Simulation summary

With optB88-vdW, we obtain for a freestanding sheet of monoclinic Al2InGaTeSe3 (Cm, no. 8) (1 layer) (remark: doubtful) an electron affinity of 4.17 eV.
Calculations on a neutral hafnium-site vacancy (site 3 of 3) in monoclinic Hf3TiSe8 (P2/m, no. 10) (24-atom cell) with PBE+D3(BJ) yield a mean outward shift of the defect site's first shell of neighbours of -0.061 Å and a largest shift of a host atom of 0.077 Å.